Calculated properties

According to r2SCAN meta-GGA, the Mössbauer signal from 119Sn nuclei in C<sub>2</sub>GaSnV<sub>4</sub> in P-6m2, hexagonal has a Sn isomer shift δ (vs. CaSnO<sub>3</sub> or SnO<sub>2</sub>) of 1.89 mm/s, a ΔE<sub>Q</sub>(Sn) of 2.16 mm/s, a principal component of the electric field gradient at the tin site of -26.1 ×10²¹ V/m² and an electric field gradient asymmetry η at the tin nucleus of 0.00.